DFT-HSE06 gives the Au adatom defect in free-standing monolayer MoTe₂ (2H phase) (remark: such sites, shapes and spins missed their lab check) an overall spin moment when the charge is +1 of 0.0 Bohr magnetons, a minimum Au–Te distance for defect charge +1 of 2.82 Å, an out-of-plane height of Au above the monolayer's outer atomic plane in the +1 charge state of 1.93 Å, a net Bader charge of Au in the +1 charge state of 0.02 e, an overall spin moment when the charge is 0 of 1 Bohr magnetons and a minimum Au–Te distance for defect charge 0 of 2.93 Å.
DFT-HSE06 gives the oxygen vacancy after NH addition in the near-interface region of an all-amorphous SiO₂-on-InGaZnO₄ stack (model #2) (depth in a-InGaZnO₄ = 0.5 Å, relative to interface 1) (remark: one site in one model; the passivant doesn't stay bonded at the defect) a net spin polarization N↑ − N↓ in charge state +3 of 1 Bohr magnetons and a largest Hirshfeld atomic magnetic moment, on N, in charge state +3 of 0.64 Bohr magnetons.
DFT-HSE06 predicts that an N dangling bond (backed by three Ga) with added H near the interface of Al2O3 on Al0.25Ga0.75N(0001) (1.2 Å deep in Al₀.₂₅Ga₀.₇₅N, interface 2, N-face (0001̄) Al₀.₂₅Ga₀.₇₅N/Al₂O₃) (remark: one site in one model) has a net spin polarization N↑ − N↓ in charge state 0 of 0.00 Bohr magnetons.
DFT-HSE06 predicts that vacant O site near the junction of Al₂O₃ with the (001) surface of Si (Al₂O₃/Si(001) interface 1 (upper Si face), 1.4 Å into the a-Al₂O₃, site coordinated by 2 Al and 1 Si) (remark: one site in one model) has a net spin polarization N↑ − N↓ in charge state 0 of 0.00 Bohr magnetons and a closest Al–Al distance across the vacancy at charge 0 of 2.83 Å.
DFT-HSE06 gives O_i point defect near the interface of a-HfO₂ on a-InGaZn₄O₇ (amorphous HfO₂ layer, 1.2 Å away from interface 1, bonded to 2 oxygen when the charge is +2, and to 2 hafnium and 1 zinc when it is -2) (remark: one site in one model) a net spin polarization N↑ − N↓ in charge state +1 of 1 Bohr magnetons, a length of the shortest bond formed by the O atom, with O, in the +1 charge state of 1.432 Å, an IAO charge on the oxygen atom (q = +1) of -0.49 e and a largest Hirshfeld atomic magnetic moment, on O, in charge state +1 of 0.61 Bohr magnetons.
DFT-HSE06 gives a Si dangling bond (backed by two Ge and one Si) with added Cl near the interface of HfO2/SiO2 on Si0.75Ge0.25(001) strained to Si (interface 4: lower (001) face of Si₀.₇₅Ge₀.₂₅ abutting SiO₂, 0.6 Å into Si₀.₇₅Ge₀.₂₅) (remark: one site in one model) a net spin polarization N↑ − N↓ in charge state 0 of 0.00 Bohr magnetons, a length of the shortest bond formed by the Cl atom, with Si, charge state 0 of 2.082 Å and an IAO charge on the chlorine atom (q = 0) of -0.26 e.
DFT-HSE06 predicts that an O vacancy near the amorphous Al₂O₃/β-Ga₂O₃(2̄01) interface (0.8 Å into the β-Ga2O3 from interface 2, at a site bonded to 3 Ga) (remark: one site in one model) has a net spin polarization N↑ − N↓ in charge state +2 of 0.00 Bohr magnetons and a closest Ga–Ga distance across the vacancy at charge +2 of 3.60 Å.
DFT-HSE06 gives Mo on Zr's site in free-standing monolayer 1T-ZrSe2 (remark: such sites, shapes and spins missed their lab check) an overall spin moment when the charge is 0 of 2 Bohr magnetons, a minimum Mo–Se distance for defect charge 0 of 2.58 Å, a net Bader charge of Mo in the 0 charge state of 1.35 e, an overall spin moment when the charge is -1 of 3 Bohr magnetons, a minimum Mo–Se distance for defect charge -1 of 2.66 Å and a net Bader charge of Mo in the -1 charge state of 1.20 e.